Crystal & Functional & Remark & Result \\
\hline
amorphous SiAlTiO$_{x}$N$_{y}$ (Si:Al:Ti = 53:41:6, O:N = 74:26) & a learned potential & - & density 2.757 g/cm³; number density 80.455 atoms/nm³; mean coordination of the cations 4.164 \\
amorphous LaLuO$_{x}$N$_{y}$ (La:Lu = 50:50, O:N = 87:13) & r2SCAN+rVV10 & a learned potential made the glass; this method failed its lab check; its conductivities tend to be low & Allen-Feldman thermal conductivity (100 K) 0.424 W/(m K); Allen-Feldman thermal conductivity (150 K) 0.544 W/(m K); Allen-Feldman thermal conductivity (200 K) 0.623 W/(m K); Allen-Feldman thermal conductivity (250 K) 0.674 W/(m K); Allen-Feldman thermal conductivity (400 K) 0.748 W/(m K); Allen-Feldman thermal conductivity (500 K) 0.769 W/(m K) \\